Computed values

Hf4TiCrN6 in Cmmm, #65; DFT (PBEsol) (remark: doubtful: it includes the strain energy of another functional's geometry); ΔH_mix relative to Hf2TiN3 (I4/mmm) and Hf2CrN3 (I4/mmm) 3.934 meV atom⁻¹